Simulation summary

compound	space group	system	theory	remark	result
(0001) surface of β-Si3N4 terminated by NH2 (6.0 nm⁻²) and NH (6.0 nm⁻²)	-	etch step (*N)2(*NH)Si(OCH3) + HCl(g) → (*N)2(*NH)SiCl + CH3OH(g) (HCl replacing OCH3), 1.50 nm² surface cell	transition-state theory on HSE06-D3(BJ)//r2SCAN+rVV10 with a CCSD(T) cluster correction	r2SCAN+rVV10 missed its lab check on barriers; a higher saddle may lie on the way; the saddle may be that of another motion	log base 10 of the number of barrier crossings per second per open site from the gas at 250 °C and 1 Torr -13.0; log base 10 of the number of barrier crossings per second per open site from the gas at 600 °C and 1 Torr -6.3
180° ferroelectric domain wall parallel to (010) in the polar orthorhombic (Pca2_1) phase of Hf0.889Y0.056Nb0.056O2	-	continuous tetragonal order, polar layers lined up across the wall, single disorder realization, 216 sites	r2SCAN+rVV10	not checked against measurements; a lower form on the path isn't counted	wall energy 355 mJ/m²; mean domain wall migration barrier (flat wall, one step, oxygen staying in its cation tetrahedron) 87 mJ/m²
[Ba(H2O)9]²⁺(aq) + Br⁻(aq) ⇌ [BaBr(H2O)7]⁺(aq) + 2 H2O	-	-	LC-ωPBE-D3(BJ)/SMD//B3LYP-D4 with no outer waters	the same calculation in ωB97M-V/SMD missed its lab check; the method's mean absolute error on like measurements is 10.4 log units	log10 of the stability constant at 25 °C 4.5
In-Ga-Zn oxide (amorphous, 1:3:2 metal atomic ratio)	-	Ga atom (bonded to 4 O; 1.86 Å from the defect) at an O vacancy (charge +2; the missing O was bonded to 3 Ga; nearest metals Ga at 1.9 Å, Ga at 2.1 Å, Ga at 2.4 Å, Ga at 3.3 Å and Ga at 3.3 Å)	HSE06 on r2SCAN geometries	such values missed their lab check; a learned potential made the glass; includes a lasting rearrangement of the glass	⁷¹Ga C_Q 27.6 MHz
Ir	Fm-3m, cubic	(5 3 -1) surface plane, vicinal to (110), no surface reconstruction	r2SCAN+rVV10 on rescaled PBEsol geometries	not checked against measurements	work function 5.12 eV
amorphous SiO2 with 4.1 OH per nm²	-	band of the Si-O stretch of O bonded to Hf and Si (mixed with the antisymmetric Hf-O stretch of O bonded to Hf and Si; Si-O stretch of OH bonded to Si; the lower in wavenumber of 2 such; one mode per cell) at the reacting site after the step O-H* + O-HfI3* → (O)2HfI2* + HI (earlier: HfI4 binds at O-H and loses I as HI), 1.5 nm² cell	r2SCAN+rVV10	one small patch, and a learned potential made the glass; the product may have lower forms	mean internuclear distance r of the bonds taking part in the stretch 1.616 Å; Cartesian spring constant between the bonded atoms along the internuclear axis 24.4 eV/Å²; relative weight of the specified vibration in the band 51 %
V_Si + 3 H near the Si3N4/Si(001) interface	-	distance from interface 1 into the Si: 3.8 Å	r²SCAN	one site in one model; the defect moves or rebonds away from this site; includes a wider rearrangement of the stack; its rebonding leaves an atom further out short of a bond; not checked against measurements	passivation energy relative to H2 molecules (negative if exothermic) with the Fermi level at Si midgap -1.95 eV
Br-substituted hydroxylated rutile SnO2(110) (4.7 terminal and 4.7 bridge-bonded OH per nm², 2.3 OH per nm² replaced by Br)	-	reaction OH(surface) + 1/2 Br2(g) → Br(surface) + 1/2 O2(g) + 1/2 H2(g), 1.29 nm² surface cell	HSE06//r2SCAN+rVV10	not checked against measurements; sensitive to the slab's thickness	average reaction energy from zero to this coverage 1.64 eV